Calculated properties

At the r²SCAN+rVV10 level, CH4N2S in Pmc21 shows a c-axis hole effective mass of 0.85 m₀ and a b-axis hole effective mass of 1.8 m₀.